Task: estimate the PBEsol on HSE06 geometries result for an Al–Al defect pair (Al<sub>B</sub>–Al<sub>B</sub>) in h-boron nitride (at the measured lattice, charge +1, spin 1/2, about C2 symmetry, nucleus: B with 3 N at 1.43 to 1.47 Å, 3.89 Å from the atom with the most spin, mean of 2 alike).
Answer: isotropic hyperfine parameter a for ¹¹B 1.78 MHz, b(¹¹B) (A∥ = a + 2b) 1.67 MHz, ¹¹B quadrupolar coupling constant C<sub>Q</sub> 3.42 MHz and site spin magnetisation (Voronoi-cell integration) 0.007 electrons